Computed values

When W2IrRh5 in Amm2 is calculated with PET-OMAD-S (machine-learned potential), the cell volume per atom is 14 Å³/atom.